The (10-10) surface of MgZnO2 in R-3m (5.2 Å film) was studied in PBEsol, where its surface formation energy equals 1.76 J/m2. Within r²SCAN+rVV10, Al4P2AsSb(0 1 0) surface in Cm, #8 (t_film = 8.1 Å) (remark: doubtful: it includes the strain energy of another functional's geometry) is found to have a surface formation energy of 0.89 J/m2. CdCuS2(11-20) surface in P3m1, #156 (t_film = 7.6 Å) was studied in PBE (remark: doubtful: it includes the strain energy of another functional's geometry), where its surface formation energy equals 0.25 J/m2. TaW(1 0 0) surface in Cmmm, #65 (t_film = 6.4 Å) was studied in PBEsol, where its surface formation energy equals 3.89 J/m2. The (100) surface of GaAl5 in C2/m (18.1 Å film) was studied in PBE (remark: doubtful: it includes the strain energy of another functional's geometry), where its surface formation energy equals 0.92 J/m2. rhombohedral Sb(0001) surface in R-3m, #166 (t_film = 14.7 Å) was studied in PET-MAD-S 1.6 (machine-learned potential), where its surface formation energy equals 0.19 J/m2. The (100) surface of IrCo2Pt in I-4m2 (5.5 Å film) was studied in PBEsol, where its surface formation energy equals 2.83 J/m2. Within PBE, MnFeTe2(11-20) surface in P-3m1, #164 (t_film = 8.3 Å) is found to have a surface formation energy of 0.64 J/m2. Cr2SbTe(11-20) surface in P-6m2, #187 (t_film = 4.0 Å) was studied in PBEsol, where its surface formation energy equals 0.68 J/m2. Within LDA, LaCuO3(11-20) surface in R-3c, #167 (t_film = 5.5 Å) (remark: doubtful: it includes the strain energy of another functional's geometry) is found to have a surface formation energy of 1.20 J/m2. Li2IrReO6(11-20) surface in R-3, #148 (t_film = 10.3 Å) was studied in LDA (remark: doubtful: it includes the strain energy of another functional's geometry), where its surface formation energy equals 1.74 J/m2. α′-Ag3In(1 1 1) surface in Pm-3m, #221 (t_film = 4.8 Å) was studied in PBE (remark: doubtful: it includes the strain energy of another functional's geometry), where its surface formation energy equals 0.46 J/m2. TaMo(0 1 0) surface in Cmmm, #65 (t_film = 11.6 Å) was studied in LDA (remark: doubtful: it includes the strain energy of another functional's geometry), where its surface formation energy equals 3.07 J/m2. ordered W0.8Mo0.2(1 0 0) surface in C2/m, #12 (t_film = 6.4 Å) was studied in r²SCAN+rVV10 (remark: doubtful: it includes the strain energy of another functional's geometry), where its surface formation energy equals 4.24 J/m2. Within PET-MAD-S 1.6 (machine-learned potential), AgCd(11-20) surface in P-6m2, #187 (t_film = 7.5 Å) is found to have a surface formation energy of 0.86 J/m2. ordered W0.5Mo0.5(0 1 0) surface in Cmmm, #65 (t_film = 4.4 Å) was studied in EAM (force field), where its surface formation energy equals 2.37 J/m2.